- F on O's site in amorphous In-Ga oxide (In:Ga = 2:1), at an O site originally bonded to Ga at 1.87 Å, Ga at 1.92 Å, In at 2.24 Å, Fermi level at the conduction band minimum, against ½F2 and ½O2: HSE06 (relaxed in HSE06) (remark: a learned potential made the glass; not checked against measurements; one site in one model; may include the glass's own relaxation; includes a lasting rearrangement of the glass) E_f (q = -1) 0.02 eV
- gaseous MoO(NH2), name: amidooxomolybdenum: ωB97M-V without VV10//ωB97X-D3(BJ) permanent dipole moment 3.37 D
- Al2Ca (Fd-3m), Ca vacancy: r2SCAN meta-GGA (remark: this method missed its lab check on diffusion in compounds) effective defect formation energy in the stoichiometric compound at 300 °C 1.46 eV
- amorphous In-Ga-Zn-O (In:Ga:Zn = 5:1:3), O atom (bonded to 4 In; 3.62 Å from the defect) at an O vacancy holding one H (charge -1; as H on metal; the missing O was bonded to 3 In and 1 Zn; nearest metals In at 1.7 Å, Zn at 2.1 Å, In at 2.5 Å, In at 2.6 Å and In at 3.4 Å): LAK on r2SCAN geometries (remark: such values missed their lab check; a learned potential made the glass; it may ionize in a larger cell; metals trap two of the electrons, and in HSE06 such forms are almost never as stable as charge +1) ¹⁷O QCC (C_Q) 1.11 MHz
- the reaction SiFCH3* → CH3* + SiF* on Ru(0001): rev-vdW-DF2 stretched C-Si bond length in the TS geometry (bond breaking) 2.29 Å, modulus of the imaginary harmonic frequency of the transition structure on a rigid slab 162 cm-1, Bader charge on the adsorbate in the transition state (net) 0.28 e, ZPE difference between transition state and initial state -0.03 eV
- Al(CH3)F2* → Al(CH3)F* + F* on Rh(111): RPBE//rev-vdW-DF2 (remark: this method puts whole depositions too far uphill) reaction energy relative to isolated adsorbed species, without coadsorbate interactions 0.98 eV
- amidinate species AlH(Me-amd) adsorbed on a (111)-oriented copper surface, Me-amd: N,N'-dimethylacetamidinate: rev-vdW-DF2 (remark: this method missed its lab check) ΔE_f [Al(s), CH4(g), NH3(g), H2(g) reference] 2.42 eV
- single Rh atom on a freestanding h-BN monolayer with a tetravacancy made by removing one nitrogen atom and its three nearest neighbours: rev-vdW-DF2 on r2SCAN+rVV10 geometries (remark: the same calculation in r2SCAN+rVV10 missed its lab check) adsorption energy at the most stable site, relative to the isolated atom (positive = bound) 6.72 eV, ΔE at the most stable site, relative to an adatom on the defect-free sheet -5.39 eV
- vapor-phase elimination of atomic Br from CoClBr to give CoCl: CCSD(T)//ωB97X-D3(BJ) (remark: not checked against measurements; spin-contaminated) bond strength (BDE, 0 K) 3.84 eV
- gas-phase reaction Zn(OEt)2 → Zn(OH)(OEt) + C2H4: transition-state theory on ωB97M-V//PBE0-D3(BJ) (remark: not checked against measurements) log10 of the high-pressure-limit rate constant in s⁻¹ at 200 °C -14.2, log10 of the high-pressure-limit rate constant in s⁻¹ at 300 °C -9.2, log10 of the high-pressure-limit rate constant in s⁻¹ at 400 °C -5.7
- bare W(110), reaction C5H14NSi* + NH3 → SiMe3(NMe2) + NH2* at a full inhibitor layer of (dimethylamino)trimethylsilane (bound by SiMe3(NMe2) → SiC5H14N* + ½ H2; 2.0 per nm²), 1.48 nm² cell: r2SCAN+rVV10 transition-state Bader charge of the reacting C atom -1.10 e, transition-state Bader charge of the reacting H atom 0.27 e
- aqueous reaction between the OH⁻ anion and Si(OH)F2-H that breaks the Si–H bond, with 3 extra explicit water molecules and 1 M etchant, via an associative route: ωB97M-V/C-PCM//B3LYP-D4 (remark: this method missed its lab check) product-complex free energy at 25 °C, referenced to the free reactants -144.3 kJ mol⁻¹
- 4H-SiC (P63mc), C interstitial, 4H polytype, charge +1, spin 1/2, about C1 symmetry, nucleus: Si with 4 C at 1.83 to 1.88 Å, 2.58 Å from the atom with the most spin, mean of 2 alike: r2SCAN on HSE06 geometries (remark: the isotropic part lacks core polarization) ²⁹Si a_iso -78.4 MHz, b(²⁹Si) (A∥ = a + 2b) -6.77 MHz
- 1T-TiS2 monolayer, free-standing, with adjacent upper-face and lower-face S vacancies at minimum separation and one Ru atom, where the adatom comes to rest: r2SCAN+rVV10 Ru Bader charge -0.06 e, Ru magnetic moment (Hirshfeld) 0.07 μB, total magnetisation 2 μB, nearest-neighbour Ru–Ti distance 2.32 Å, nearest-neighbour Ru–S distance 2.42 Å
- a-HfO2 slab with 6.7 surface OH per nm², dichlorobis(cyclopentadienyl)hafnium adsorbed on a full inhibitor layer of aniline (bound by aniline + OH* → C6H6N* + H2O; 4.2 per nm²), slab cell with a surface area of 1.19 nm²: transition-state theory on r2SCAN+rVV10 (remark: not checked against measurements; one patch of a glass that a learned potential made; with estimated vibrations) Arrhenius desorption activation energy of the intact molecule at 250 °C 0.62 eV, log₁₀ of the Arrhenius prefactor for desorption of the intact molecule, in s⁻¹, at 250 °C 17.6, log10 of the molecular desorption rate constant in s⁻¹ at 150 °C 10.2, log10 of the molecular desorption rate constant in s⁻¹ at 250 °C 11.6, log10 of the molecular desorption rate constant in s⁻¹ at 350 °C 12.6
- gas-phase reaction dmbd → CH3C(CH2)C(CH2)CH2 + H, dmbd: 2,3-dimethylbutadiene: CCSD(T)//PBE0-D3(BJ) (remark: not checked against measurements) enthalpy of reaction at 298 K 379.4 kJ mol⁻¹
- amorphous InGaZnO4, O atom (bonded to 2 In, 1 Ga and 1 Zn; 2.67 Å from the defect) at interstitial H (charge -1; as H on metal; nearest metals Zn at 1.7 Å, Zn at 1.8 Å, In at 2.2 Å, Zn at 2.5 Å and In at 3.2 Å): r2SCAN meta-GGA (remark: not checked against measurements; a learned potential made the glass; usually not the lowest form at this charge; without the cell's charged background, about 0.2 eV higher per unit of positive charge; with the core hole its sign may differ) O 1s BE shift (initial state only) vs. mean O BE of the defect-free film 0.41 eV, O 1s binding energy shift without final-state effects, relative to the same atom in the absence of the defect -0.10 eV
- the aqueous cleavage of the Ge-O bond of Ge(OH)3-OGeH3 (a cluster model of GeO2) by HF with H3O⁺, 3 further explicit waters, etchant at 1 mol/L, its parts already together, associative path: ωB97M-V/SMD//B3LYP-D4 (remark: this method missed its lab check) Gibbs energy of activation at 25 °C taken as the largest increase from the reactants or any preceding minimum 37.6 kJ mol⁻¹, log10 of the per-bond transition state theory rate in s⁻¹ at 25 °C with 1 M preformed etchant complex 6.2
- N2 on F- and NH-terminated β-Si3N4(0001) (6.0 and 6.0 per nm², respectively), molecularly adsorbed at 0.67 per nm²: r2SCAN+rVV10 net charge of the adsorbed species by Bader partitioning 0.01 e, adsorption-induced vacuum level shift -0.02 eV
- gas-phase reaction SnCl3(NCO)⁻ → SnCl2(NCO) + Cl⁻: ωB97M-V//ωB97X-D3(BJ) (remark: not checked against measurements) energy of dissociation at 0 K 2.53 eV
- H-adsorbed Si(111) (θ = 2.6 H/nm², clean starting surface: 2×2 with adatoms and rest atoms), removal of one surface atom as SiH2(g), A = 1.53 nm² per surface cell: r2SCAN+rVV10 (remark: not checked against measurements; a rebuilt layer, which a real surface needn't reach; an upper bound) removal energy at the easiest site found, with any ligands taken from the surface 5.35 eV
- bare Ge(100) p(2×2) surface with tilted dimers, Mo atom (in C5MoO5; bonded to 5 C, and to 2 Ge of the surface) of reacted Mo(CO)6 (split into C5MoO5 (on Ge) and CO (on Ge)), surface coverage 0.78 nm⁻²: PBEsol ΔSCF on r2SCAN+rVV10 geometries (remark: not checked against measurements; other products may be lower; less sure for a transition metal in a compound) core-level Mo 3d5/2 binding-energy shift (relative to Mo bonded to 6 C in gaseous hexacarbonylmolybdenum) -1.88 eV
- bare Mo(110) surface relative to amorphous SiO2 with 4.1 OH nm⁻², initial uptake of bis(ethylbenzene)molybdenum after the inhibitor (dimethylamino)trimethylsilane (100 Pa; a layer with a one-molecule gap in each cell wherever it stays), precursor partial pressure 10 Pa: transition-state theory on optB88-vdW//r2SCAN+rVV10 (no better than guessing on published processes) (remark: r2SCAN+rVV10 missed its lab check on sticking probabilities; first steps on ideal surfaces, not a film's selectivity; one patch of a glass that a learned potential made; the slab has a lower form; this approach missed its lab check on selectivity; uptake on Mo(110) may be too high; uptake on SiO2 is rough) orders of magnitude by which uptake on Mo(110) is faster than on SiO2 at 150 °C 22.2, orders of magnitude by which uptake on Mo(110) is faster than on SiO2 at 250 °C 19.1
- Ruddlesden-Popper Sr2TiO4, (001) film clamped to the lattice of SrMoO3, space group Fmm2, the ideal Ruddlesden-Popper cell's axes a ≤ b: GGA-PBEsol (remark: the same calculation in r2SCAN+rVV10 missed its lab check; functionals disagree on how polar it is; the cell is polar, so this may be a frozen ferroelectric's response; its symmetry isn't settled; r2SCAN+rVV10 missed a lab check of how strain shifts anatase's soft mode) frequency of the soft mode polarized along a 49 cm-1, soft TO mode frequency for E ∥ b 49 cm-1, c-axis soft-mode frequency 213 cm-1, relative contribution of the soft mode to the lattice dielectric constant along a 0.69, Δε_soft/ε_ion along b 0.69, relative contribution of the soft mode to the lattice dielectric constant along c 0.32
- ZrHfO4 (Pc), C on the O site, polar orthorhombic phase, Hf and Zr in alternate (001) planes, charge +1, spin 1/2, on the O site with 2 Hf and 2 Zr at a mean 2.19 Å, about C1 symmetry, nucleus: C with 1 O at 1.43 Å, 2 Zr at 2.23 to 2.26 Å and 2 Hf at 2.36 to 2.53 Å, part of the defect and with the most spin: HSE06 hybrid DFT (remark: this charge is never the stable one) isotropic HFCC for ¹³C 54.4 MHz, dipolar part of the ¹³C hyperfine interaction, (A∥ − A_iso)/2 62.3 MHz, Voronoi spin population of the atom 0.644 electrons, s-orbital spin population in the atom's PAW sphere 0.019 electrons, PAW-sphere p spin population of the atom 0.336 electrons
- gas-phase reaction BiMe3 + H2O → BiMe2(OH) + CH4: ωB97M(2)//PBE0-D3(BJ) (remark: not checked against measurements) enthalpy of reaction at 298 K -38.5 kJ mol⁻¹
- Σ39 (111) twist grain boundary in fcc Al: PBEsol + Landauer transport (remark: the same calculation in r2SCAN missed its lab check) specific resistance 0.246 fΩ m², mean electron reflectivity 26.6 %, area-normalised Landauer conductance, G/A 1.081 ×10¹⁵ S/m²
- amorphous In-Ga-Zn-O (In:Ga:Zn = 3:1:1), Ga atom (neighbours O at 1.87, 1.90, 1.92 and 2.02 Å; H at 1.67 Å; nearest metal Zn at 2.92 Å; 1.68 Å from the defect) at an O vacancy holding one H (charge +1; as H on metal; the missing O was bonded to 3 In and 1 Ga; nearest metals Ga at 1.7 Å, In at 2.3 Å, In at 2.6 Å, In at 2.7 Å and In at 3.3 Å): LAK on r2SCAN geometries (remark: such values missed their lab check; a learned potential made the glass) gallium-71 quadrupolar coupling C_Q 6.8 MHz, EFG asymmetry parameter η 0.50
- AlN, Al-site vacancy complexed with the H interstitial, charge -2, Cs symmetry, atom: the defect's H, with 1 N as neighbours: r2SCAN meta-GGA single-atom spring constant k_max along the stiffest direction with all other atoms clamped 36.1 eV/Å², second-largest eigenvalue of the single-atom Hessian (all other atoms frozen) 3.48 eV/Å², smallest eigenvalue of the on-site force-constant matrix with all other atoms held fixed 3.26 eV/Å², ΔZPE (H − D, harmonic approximation) 89 meV
- reaction of the F⁻ anion with Si(OSiH3)(OH)2–OSiH3 (model compound for SiO2) that cleaves the Si–O linkage in water, with 3 extra explicit water molecules and 1 M etchant, via an associative route: ωB97M-V/SMD//B3LYP-D4 (remark: this method missed its lab check; the change with temperature is unreliable) Gibbs energy of activation at 80 °C taken as the largest increase from the reactants or any preceding minimum 78.9 kJ mol⁻¹, lg(k/s⁻¹) per bond from Eyring theory at 80 °C and c(etchant) = 1 mol/L 1.2
- reaction Co(tmeda)Cl2(g) + 3 Si2Cl6(g) → CoSi(s) + tmeda(g) + 5 SiCl4(g), tmeda: tetramethylethylenediamine: optB88-vdW//rev-vdW-DF2 (remark: this method missed its lab check, putting depositions too far uphill) ΔE_el for the reaction -1.81 eV, ΔG at 200 °C with each gas at 1 bar -2.97 eV, ΔG at 300 °C with each gas at 1 bar -3.17 eV, ΔG at 400 °C with each gas at 1 bar -3.36 eV
- aqueous oxidation of the Ge-Ge bond of GeH2(GeH3)-GeH3 (a cluster model of germanium) by H2O2 with HCl, 3 additional explicit water molecules, 1 M preassociated etchant, single-step oxidation: ωB97M-V/SMD//B3LYP-D4 (remark: this method missed its lab check; probably too high, as this functional overestimates saddles with a long O-O bond; ωB97M-V's barriers for Ge and SiGe are far above those from measured etch rates) gas-phase electronic component of the free-energy barrier at 25 °C 94.2 kJ mol⁻¹, implicit-solvent correction to the activation free energy at 25 °C 9.1 kJ mol⁻¹, vibrational zero-point term in the activation Gibbs energy at T = 25 °C -1.0 kJ mol⁻¹, thermal enthalpy contribution to ΔG‡ at 25 °C 1.6 kJ mol⁻¹, −TΔS‡ at 25 °C 51.2 kJ mol⁻¹